DFT results

DFT-r2SCAN gives the 197Au Mössbauer spectrum of BaAu2Zn3 (P6/mmm) a gold quadrupole splitting Δ of -1.24 mm/s, a zz component of the Au electric-field-gradient tensor in its principal axis system of -11.7 ×10²¹ V/m² and an Au-site field-gradient asymmetry parameter of 0.00.
HSE06 + spin-orbit coupling predicts that electrons in the conduction band of Hf2N2S (Immm) has a Seebeck coefficient α for a doping density of 1e+18/cm³ at 300 K of -530 μV K⁻¹, a Seebeck coefficient α for a doping density of 1e+19/cm³ at 300 K of -335 μV K⁻¹, a Seebeck coefficient α for a doping density of 1e+20/cm³ at 300 K of -161 μV K⁻¹ and a Seebeck coefficient α for a doping density of 1e+21/cm³ at 300 K of -68 μV K⁻¹.
DFT-r2SCAN predicts that Pd2PtAg2 (R-3m) has a zz component of the Pt electric-field-gradient tensor in its principal axis system of -2.78 ×10²¹ V/m² and a Pt-site field-gradient asymmetry parameter of 0.00.
DD-RSH-CAM gives a Ge dopant on a P site in AsP5 (Cm) (Wyckoff position 2a (0.04, 0, 0.49)) a transition level ε(0/−) measured from the VBM of 0.05 eV and a transition level ε(0/−) measured down from the CBM of 0.67 eV.